r2SCAN ΔSCF on r2SCAN+rVV10 geometries gives a surface Ga atom (bonded to 3 O, and to O of the adsorbate; 1.5 Å below the adsorbate-free surface's top heavy atom) beside the adsorbed product of the step O-SnBr3* + H2O → O-SnBr2(OH)* + HBr (earlier: SnBr4 binds at O-H and loses Br as HBr) on a-InGaZnO4 (6.9 OH/nm²) (adsorption density 0.86 nm⁻²) (remark: its lab check passed, but had no case like this; one small patch, and a learned potential made the glass; the surface is metastable, as it has a lower form; the product may have lower forms) a XPS chemical shift of Ga 2p3/2 from the substrate component of 0.80 eV, a Ga 2p3/2 initial-state shift vs. the substrate line of 0.42 eV and a relaxation contribution to the Ga 2p3/2 chemical shift with respect to the substrate peak of 0.38 eV. PBEsol ΔSCF on r2SCAN+rVV10 geometries predicts that a Ga atom (bonded to 3 C, and to 3 Co of the surface) of intact adsorbed GaEt3 on clean Co(0001) (adsorption density 1.19 nm⁻²) (remark: not checked against measurements; at best metastable, as a reacted form is lower) has a ΔBE(Ga 2p3/2) + Φ(adsorbate-free surface), relative to Ga coordinated to 3 C in gaseous GaEt3 of -1.97 eV. HSE06 ΔSCF on r2SCAN+rVV10 geometries predicts that a surface Ga atom (bonded to 3 N, and to C of the adsorbate; 0.1 Å above the adsorbate-free surface's top heavy atom) beside intact adsorbed CO on bare GaN(10-10) (coverage 1.01 per nm²) (remark: its lab check passed, but had no case like this) has a XPS chemical shift of Ga 2p3/2 from the substrate component of 0.44 eV. PBEsol ΔSCF on r2SCAN+rVV10 geometries gives a Ga atom (in C2H5Ga; bonded to C, and to 3 Pd of the surface) of reacted GaEt3 (split into C2H5Ga (on Pd) and 2 × C2H5 (on Pd)) on clean Pd(111) (adsorption density 0.95 nm⁻²) (remark: not checked against measurements; other products may be lower) a ΔBE(Ga 2p3/2) + Φ(adsorbate-free surface), relative to Ga coordinated to 3 C in gaseous GaEt3 of -1.10 eV. r2SCAN ΔSCF on r2SCAN+rVV10 geometries predicts that a surface Ga atom (bonded to 4 O, and to F of the adsorbate; 1.9 Å below the adsorbate-free surface's top heavy atom) beside reacted HF (split into F (on Ga) and H2O (with OH from the slab, with no bond to the surface)) on hydroxylated β-Ga2O3(010) at a terminal OH coverage of 5.8 nm⁻² and a bridging OH coverage of 5.8 nm⁻² (adsorption density 0.73 nm⁻²) (remark: its lab check passed, but had no case like this; other products may be lower) has a XPS chemical shift of Ga 2p3/2 from the substrate component of 0.35 eV, a Ga 2p3/2 initial-state shift vs. the substrate line of 0.06 eV and a relaxation contribution to the Ga 2p3/2 chemical shift with respect to the substrate peak of 0.29 eV. PBEsol ΔSCF on r2SCAN+rVV10 geometries gives a Ga atom (in C2H6Ga; bonded to 2 C, and to Ge of the surface) of reacted GaMe3 (split into C2H6Ga (on Ge) and CH3 (on Si)) on uncovered (100) face of Si0.5Ge0.5, reconstructed into asymmetric dimers with primitive (2×2) periodicity (adsorption density 0.82 nm⁻²) (remark: not checked against measurements; one random arrangement of the alloy; other products may be lower) a Ga 2p3/2 CLS (ref. Ga bound to 3 C in GaMe3 gas) of -1.22 eV.